hexagonal ScCuGe in No. 189, (101̄0) face, film thickness 16.7 Å by r²SCAN+SOC -> density of states within about 0.2 eV of the Fermi energy 0.235 states/eV per atom
tetragonal ordered Zr₀.₅Ti₀.₅O₂ in No. 109, (110) face, film thickness 4.7 Å by r2SCAN meta-GGA -> γ_surf 1.00 J/m²
CaPdBN in P4/nmm, O substituting for N, 1 in 8 by HSE06 hybrid DFT -> computed HOMO-LUMO gap 0.000 eV
rhombohedral In₂CS in No. 166 by DFT (PBEsol) -> mean atomic volume 16.6 Å3/atom
CoPd in P3m1, Zn substituting for Co (site 1 of 6), 16.7% Zn by r2SCAN meta-GGA -> length of lattice vector a 2.681 Å, lattice constant c 25.61 Å, avg. dopant–NN distance (12 neighbors) 2.648 Å, volume change per atom 1.714 %
orthorhombic ordered Sr₂PtCd₃Al₂.₅Ga₁.₅ in No. 42 by MS1 -> density of states within about 0.4 eV of the Fermi energy 0.419 states/eV per atom
tetragonal ordered Sn₀.₁Si₀.₉ in No. 82, neutral Si self-interstitial, simulation box of 30 atoms by r2SCAN meta-GGA -> largest host-atom relaxation distance 0.107 Å
monoclinic La₆PS₅ in No. 12 by DFT (PBEsol) -> Θ_D (elastic) 319.3 K